First-principles data

* Pt(111), with a quarter layer of O in fcc hollows (2×2), etch step *Pt + *OH + HCl(g) → *Pt-Cl + H2O(g) (HCl turning OH into H2O; once the site has reacted with 1 HCl), 1.07 nm² supercell: r²SCAN+rVV10 (remark: its electronic state is in doubt) length of the newly formed Pt-Cl bond in the product 2.28 Å